HSE06 predicts that Cd6TcO8 (Fm-3m) has a calculated bandgap of 1.01 eV. r2SCAN predicts that Cu3GaO6 (Pnma, no. 62) has a density ρ of 5.68 g/cc, an energy relative to the most stable decomposition products of 45 meV atom⁻¹ and a cohesion energy of 4.10 eV/atom. r2SCAN gives Cs5CI4 (P-1) a B_0 of 11 GPa. optB86b-vdW predicts that Na2Hg2Te3 (R-3m) has a density ρ of 6.38 g/cc, an energy relative to the most stable decomposition products of 37 meV atom⁻¹ and a DOS at the Fermi level of 0.02 per eV per atom. r2SCAN+U predicts that ZnCoO2 (P3m1, no. 156) has a spin-spiral energy gain over the lowest collinear state of 2.2 meV per magnetic atom, a spin-spiral period of 5 angstrom and a twist rate of the spin spiral of 740 ° per nm. r2SCAN+rVV10 gives LaBiSnS5 (I4/mmm) a magnetization M of 0.00 μB/atom. HSE06 gives Rh3O4F (Cm) a calculated E_g^dir of 2.40 eV. r2SCAN gives CaPd5C3 (P-3) a V/N of 13.8 A^3/atom.